Calculated properties

Task: estimate the r²SCAN result for GeO8Zr3 (space group I-42m) (+0.75% shear strain between [001] and [110]).
Answer: lowest optical phonon frequency at Γ (imaginary shown as negative) 133.5 cm-1, average high-frequency dielectric constant 4.784 and directionally averaged long-wavelength refractive index 2.187

Q: What does PBEsol give for HgO2Zn (space group R-3m)?
A: The lowest optical phonon frequency at Γ (imaginary shown as negative) is 94.04 cm-1.